Calculated properties

crystal  system  method  remark  result
loss of one H atom from adsorbed CH2CH2OH to the Cu(111) surface, leaving CH2CHOH* and H*  -  rev-vdW-DF2  not checked against measurements  ΔE of reaction with adsorbates at infinite separation 0.09 eV
bond-breaking step that turns adsorbed Ti(NH3)Cl4 into adsorbed Ti(NH2)Cl4 plus hydrogen adatom on N/Ti-terminated TiN(100)  -  rev-vdW-DF2  this method puts whole depositions too far uphill  ΔE of reaction with adsorbates at infinite separation 0.91 eV
Si(100) 2×1 with both atoms of every dimer bearing one H  etch step H(g) → H (on the site's own Si), with the surface's Ge-Si parted (the first reaction of H• near the Si-Ge dimer bond of (*Ge)2(*GeH)SiH; Ge in place of three of the site's Si neighbours), in-plane supercell area: 1.18 nm2  rev-vdW-DF2//r2SCAN+rVV10  not checked against measurements  reaction energy relative to the separated reactants -1.28 eV
loss of one O atom from adsorbed CH2CHCHCH2O to the Ru(10-11) surface, leaving CH2CHCHCH2* and O*  -  RPBE//rev-vdW-DF2  not checked against measurements  ΔE of reaction with adsorbates at infinite separation -0.81 eV
reaction of surface-bound Mo(NH)F2 with one hydrogen adatom that leaves Mo(NH)F and HF adsorbed on the Mo/N-terminated (001) face of beta-phase Mo2N  -  optB88-vdW//rev-vdW-DF2  this method puts whole depositions too far uphill  ΔE of reaction with adsorbates at infinite separation 1.34 eV
Mo (110), bare  reaction Hf(NMe2)4 → Hf(NMe2)3* + NMe2* (Hf(NMe2)4 = tetrakis(dimethylamido)hafnium) at a full inhibitor layer of acetic acid (bound by AcOH → C2H3O* + O* + ½ H2; 3.9 per nm²), 1.54 nm² periodic slab model  r2SCAN+rVV10  not checked against measurements  energy change of reaction from isolated reactants to adsorbed products -1.60 eV
amorphous Zr2Al2O7 network  reaction Al-O + HF → Al-F + H-O of one molecule with one Al-O bond, attack at Al with 5 O nearest neighbors, breaking a typical 1.78 Å bond to O, which has 2 Al and 1 Zr neighbors and bond angles of 95° and 136° with that bond  rev-vdW-DF2 on r2SCAN+rVV10 geometries  the same calculation in r2SCAN+rVV10 missed its lab check on reaction energies; a learned potential made the glass; other bonds change too; the search is unsure in glasses with a metal; the molecule falls apart with no barrier; the attacked bond doesn't fully break; includes a lasting rearrangement of the glass  reaction energy relative to the gas-phase molecule and the pristine glass (negative = exothermic) 0.07 eV
the reaction Ir(CO)2* → Ir(CO)* + CO* on Ir(111)  -  RPBE//rev-vdW-DF2  this method puts whole depositions too far uphill  ΔE of reaction with adsorbates at infinite separation 0.04 eV
reaction CHCHCCCH* → CHCCCH* + CH* on Si-terminated IrSi(011) (axes b < a < c)  -  r2SCAN+rVV10//rev-vdW-DF2  not checked against measurements  ΔE of reaction with adsorbates at infinite separation 1.42 eV
reaction CHC* → CH* + C* on Si-terminated ZrSi2(021) (axes c < a < b)  -  r2SCAN+rVV10//rev-vdW-DF2  not checked against measurements  ΔE of reaction with adsorbates at infinite separation -0.84 eV
a-Al2O3 with a surface OH coverage of 7.2 per nm²  reaction Mo(cht)(CO)3 → Mo(cht)(CO)2* + CO (Mo(cht)(CO)3 = tricarbonyl(cycloheptatriene)molybdenum) at a full inhibitor layer of ethanol (bound by EtOH + OH* → C2H5O* + H2O; 5.4 per nm²), less one molecule per cell,, 1.11 nm² periodic slab model  ωB97M-V//r2SCAN+rVV10  not checked against measurements; a spectator ligand has slipped on or left its metal; one patch of a glass that a learned potential made; the slab has a lower form  energy change of reaction from isolated reactants to adsorbed products 1.22 eV
dissociation of Al(N(CH3)2)(C2H5)* into Al(C2H5)* and N(CH3)2* on Al-terminated Al3Ta(110)  -  rev-vdW-DF2  this method puts whole depositions too far uphill  ΔE of reaction with adsorbates at infinite separation 0.52 eV
amorphous HfO2 with 6.7 OH per nm²  reaction O-H* + Ru(EtCp)2 → O-Ru(EtCp)* + EtCpH (Ru(EtCp)2 = bis(ethylcyclopentadienyl)ruthenium) at a full inhibitor layer of butanethiol (bound by BuSH + OH* → C4H9S* + H2O; 3.3 per nm²), less one molecule per cell,, 1.19 nm² cell  rev-vdW-DF2//r2SCAN+rVV10  not checked against measurements; one patch of a glass that a learned potential made  energy change of reaction from isolated reactants to adsorbed products 0.35 eV; energy of the separated products relative to the separated reactants 2.02 eV
CCCCC* → CCC* + C2* reaction on silicon-terminated MnP-type RhSi(011) (axes b < a < c)  -  rev-vdW-DF2  not checked against measurements  ΔE of reaction with adsorbates at infinite separation 0.78 eV
otherwise clean Si(001)-2×1, with its top layer of Ge  reaction SiH2CH3* → SiH(CH3)* + H* (decomposition of an adsorbed fragment; the group's H moves to a surface Ge atom that is three or more bonds from its site, and its Si atom bonds to a surface Ge atom that is two bonds from its site) at the two atoms of one dimer (Ge-SiH2CH3 and Ge-H), 2.36 nm² cell  rev-vdW-DF2//r2SCAN+rVV10  not checked against measurements; a state with two lone dangling bonds may have a lower, spin-polarized form  energy of reaction 0.44 eV
Rh–CH2CHCH bond cleavage in adsorbed Rh(CH2CHCH), giving Rh* + CH2CHCH*, on Rh(111)  -  r2SCAN+rVV10//rev-vdW-DF2  this method puts whole depositions too far uphill; the slab's lower magnetic state isn't used  ΔE of reaction with adsorbates at infinite separation 0.47 eV